DFT results

Within the RPA on the spins' coupling (on r2SCAN+U's orbitals), V2HfO6 (Pbcn, #60) (remark: too small to rank the orders) is found to have a RPA ferromagnetic stabilization energy of 0.0 meV per magnetic atom. Within r2SCAN, MnOs (P-6m2) is found to have a formation enthalpy of 0.0 eV/atom. the Tl2S3(010) surface (Cc, #9) was studied in r2SCAN+rVV10, where its ionization potential equals 4.3 eV. Within r2SCAN, the ZnHf3O(001) surface (Cmcm, #63) is found to have a γ_surf of 2.0 J/m2.